- WSi2 (tungsten silicide) [I4/mmm], Mg solute, element-rich limits at μ_i = μ_i(pure element) or where a vacancy formation energy reaches zero, other compounds neglected: optB86b-vdW on r2SCAN geometries (remark: the same calculation in r2SCAN missed its lab check; may not be converged with the cell's size; this route is in doubt) Q (V_Si mechanism, equilibrium, W-rich, from the most stable site) 2.30 eV, Si-rich equilibrium activation enthalpy of diffusion via V_Si, with its most stable site as the zero of energy 2.76 eV
- NiSi (nickel monosilicide) [Pnma], Ga solute, element-rich limits at μ_i = μ_i(pure element) or where a vacancy formation energy reaches zero, other compounds neglected: r2SCAN (remark: this method missed its lab check; this route is in doubt) Q (V_Si mechanism, equilibrium, Ni-rich, from the most stable site) 2.23 eV, Si-rich equilibrium activation enthalpy of diffusion via V_Si, with its most stable site as the zero of energy 3.18 eV
- CoSi2 (cobalt disilicide) [Fm-3m], Li solute, element-rich limits at μ_i = μ_i(pure element) or where a vacancy formation energy reaches zero, other compounds neglected: RPBE on r2SCAN geometries (remark: the same calculation in r2SCAN missed its lab check; this route is in doubt) Q (V_Si mechanism, equilibrium, Co-rich, from the most stable site) 3.53 eV, Si-rich equilibrium activation enthalpy of diffusion via V_Si, with its most stable site as the zero of energy 4.76 eV
- TiSi2 [Fddd], dissolved Li, rich limits set by the pure elements or spontaneous vacancies, ignoring other compounds: PBEsol on r2SCAN geometries (remark: the same calculation in r2SCAN missed its lab check) Q (V_Si mechanism, equilibrium, Ti-rich, from the most stable site) 2.54 eV, Si-rich equilibrium activation enthalpy of diffusion via V_Si, with its most stable site as the zero of energy 4.63 eV
- TaSi2 (tantalum disilicide) [P6222], Mg solute, element-rich limits at μ_i = μ_i(pure element) or where a vacancy formation energy reaches zero, other compounds neglected: RPBE on r2SCAN geometries (remark: the same calculation in r2SCAN missed its lab check) Q (V_Si mechanism, equilibrium, Ta-rich, from the most stable site) 1.98 eV, Si-rich equilibrium activation enthalpy of diffusion via V_Si, with its most stable site as the zero of energy 2.67 eV